DFT results

Cu3TaTe2Se2 (F-43m, cubic); r2SCAN+rVV10; volume per atom 24.1 Å^3/atom
titanium tin carbide Ti4Sn2C3 (R-3m, rhombohedral); r2SCAN; total magnetic moment per atom 0.00 Bohr magnetons per atom
LuAsO4 (Cmcm, orthorhombic); r2SCAN; bulk elastic modulus 76 GPa
calcium thorium silicide CaThSi2 (C2/c, monoclinic), (001) face; r2SCAN; surface energy γ 0.86 J m-2